First-principles data

GGA-PBE gives Tc₄MgO₈ in R3̄m, rhombohedral a density of states within about 0.4 eV of the Fermi level of 0.342 states/eV per atom.
DFT-LDA gives WVTaC₃ in Imm2, orthorhombic (remark: doubtful: it includes the strain energy of another functional's geometry) an energy of formation of -0.37 eV per atom.
GGA-PBEsol predicts that Fe3CoPdNi in Cm has a net moment of 1.73 μB per atom.
PET-OMAD-S (machine-learned potential) predicts that SnCd₃Se₃Te in P3m1, trigonal (remark: without LO-TO splitting) has a top optical phonon of 179 cm⁻¹.
vdW-DF-cx predicts that Si₅C₄Ge in I4̄, tetragonal (-0.5% biaxial strain in the (001) plane) has a theoretical band gap of 0.84 eV.
HSE06 hybrid DFT predicts that ZnCdS₂ in P3m1, trigonal (on the lattice of CdZnSe2) has a theoretical smallest direct gap of 2.175 eV.
r2SCAN meta-GGA predicts that diamond (carbon) (-2% biaxial strain in the (001) plane) has a lowest optical phonon at the zone centre (negative if imaginary) of 1358 cm⁻¹.
GGA-PBEsol predicts that chalcopyrite AIS in I4̄2d, tetragonal (+3% biaxial strain in the (110) plane, other dimensions held) (remark: doubtful: the gap is so narrow that the bands may be inverted) has a mean electron mass of 0.05 electron masses.
r2SCAN+rVV10 gives ZnSn₂CdO₄ in Imm2, orthorhombic (at 3 GPa) a theoretical smallest direct gap of 1.078 eV.
GGA-PBE predicts that ScInO3 in R32 (+3% biaxial strain in the (0001) plane) has a mean electron mass of 0.31 electron masses.
DFT-LDA gives W₃TaS₈ in Imm2, orthorhombic a volume of 17.1 Å³ per atom.
GGA-PBEsol gives AlScB₂N₄ in P1, triclinic (P1 order with 67% unlike pairs) a hole mass (harmonic mean over directions) of 1.222 m_e.
GW (G0W0 from PBE) gives Zr₃GeO₈ in Immm, orthorhombic a theoretical smallest direct gap of 3.461 eV.
GGA-PBEsol gives θ-TaN in P-6m2 (-1.5% biaxial strain in the (0001) plane) a density of states within about 0.2 eV of the Fermi level of 0.033 states/eV per atom, an energy relative to the unstrained cell of 13.05 meV/atom and a mean in-plane stress, positive in tension of -13.21 GPa.
PBE+D3(BJ) gives HfAsI in P3m1 (+2% biaxial strain in the (0001) plane) a static permittivity of 19.8.
MACE-MPA-0 (machine-learned potential) predicts that HfZr2NbO8 in Pmm2 has a volume of 11.4 Å³ per atom.